First-principles data

monoclinic CoPd$_2$NiGe$_4$ (Pm), Ga atom occupying a Ge lattice site (site 1 of 4), 6.25% Ga-doped
functional: DFT (PBEsol)
electronic DOS in a window of about ±0.4 eV centered on the Fermi energy: 0.332 states/eV per atom